crystal, case, theory, remark, result
bare W(100), "one impact of a neutral 25 eV He atom, incident along the normal, on a line that passes 0.77 Å from W at the top and 1.23 Å from W 1.5 Å below the top, slab at 0 K, depths below the host's highest atom, negative above it", r2SCAN molecular dynamics, "one trajectory, not a mean", projectile depth position (t = 12.6 fs) -0.32 Å; projectile depth position (t = 14.6 fs) -0.21 Å; projectile depth position (t = 18.5 fs) -0.10 Å; projectile depth position (t = 20.1 fs) -0.13 Å; projectile depth position (t = 27.5 fs) -0.78 Å; projectile depth position (t = 31.7 fs) -1.80 Å
graphite (0001) substrate, "one impact of a neutral 14 eV Ar atom, θ_i = 45° from the normal, impact parameters b_1 = 1.42 Å and b_2 = 0.43 Å (both top-layer C), T_s = 0 K, depth = 0 at the topmost host atom, negative above", r2SCAN molecular dynamics, "one trajectory, not a mean", projectile depth position (t = 1.3 fs) -3.27 Å; projectile depth position (t = 9.2 fs) -2.81 Å; projectile depth position (t = 17.2 fs) -2.36 Å; projectile depth position (t = 25.7 fs) -1.95 Å; projectile depth position (t = 31.5 fs) -1.76 Å; projectile depth position (t = 35.7 fs) -1.67 Å